First-principles data

We ran r²SCAN+rVV10 on SiHCl3 adsorbed on H-terminated Ge(100)-(2×1) with one H per dimer atom (molecular adsorbate, areal density 0.78 nm⁻²) and found that its shortest nonbonded distance from adsorbate Si to surface H is 2.94 Å, its largest change in Si-Cl bond length on adsorption is 0.006 Å and its largest change in Si-H bond length on adsorption is 0.000 Å.